First-principles data

| Formula | Symmetry | Functional | Remark | Formation energy per atom [eV atom⁻¹] |
|---|---|---|---|---|
| Bi2SbSe4 | Imma | PBEsol | - | -0.27 |
| Zn₆S₅Se | P31m | HSE06 | doubtful: it includes the strain energy of another functional's geometry | -0.92 |
| Fe₃Si₂ | R3̄m | r2SCAN | doubtful: it includes the strain energy of another functional's geometry | -0.13 |
| Ga7Bi2 | P-31m | r2SCAN | - | 0.25 |
| Ir2Ge3 | C2/c | r2SCAN | - | -0.30 |
| InAl₂N₂P | P3m1 | PBEsol | - | -0.48 |
| ZrTi₂S | Cmcm | r2SCAN | - | -1.00 |
| BePbN₂ | I4̄2d | MACE-MPA-0 (machine-learned potential) | - | 0.05 |
| SrPt2Zn3 | C2/m | PET-OMat-S (machine-learned potential) | - | -0.59 |
| PbCu₃Te₂Se₂ | Fmm2 | LDA | doubtful: it includes the strain energy of another functional's geometry | -0.11 |
| Ni₂CuAuSe₈ | C2/m | rev-vdW-DF2 | - | -0.17 |
| NdRh₆Ge₄ | P6̄m2 | PBEsol | - | -0.77 |
| WAu₅ | P6̄2m | PBEsol | - | 0.27 |
| Cs4Ge2Cl4IBr3 | Amm2 | PBEsol | - | -1.51 |
| TiRuNi2Si5 | P3m1 | MS2 | doubtful: it includes the strain energy of another functional's geometry | -0.28 |
| Mg₂GeSn₃O₆ | Cm | HSE06 | - | -1.59 |
| Sc₃Ti₂N₄ | R3̄m | PBEsol | - | -1.80 |
| ordered Hf₀.₂₅Zr₀.₇₅S₂ | P4̄m2 | r2SCAN | - | -1.57 |
| Sr₄Rh₂Au₂CN | I4/mmm | OFR2 | doubtful: it includes the strain energy of another functional's geometry | -0.57 |
| C4H3N3 | Pc | r²SCAN+D3(BJ) | - | 0.04 |
| HgCd₃S₃Te | R3m | SOGGA | - | -0.42 |
| PtCu₃Al | Imm2 | MACE-MPA-0 (machine-learned potential) | - | -0.35 |
| ZrRuFeGe | F4̄3m | PBEsol | - | -0.49 |
| Sc4NiPt2Au | R-3m | PBEsol | - | -0.94 |
| Zr3TiIn2C2 | P3m1 | r2SCAN | - | -0.83 |
| CeMnNiGe₂ | I4̄m2 | PBEsol | - | -0.54 |
| plutonium monosilicide (PuSi) | Fm3̄m | PBEsol | not the ground state | -0.13 |
| CuHg₂InS₄ | Cm | r2SCAN | - | -0.40 |
| Au₂InGaTe₄ | I4̄2m | HSE06 | doubtful: it includes the strain energy of another functional's geometry | -0.32 |
| Ga₄SnSb₂Se | I4̄2m | SCAN+rVV10 | doubtful: it includes the strain energy of another functional's geometry | -0.16 |
| V₃Te | I4̄2m | r2SCAN | - | 0.03 |
| LaGd3Cd12 | P-6m2 | PBEsol | - | -0.30 |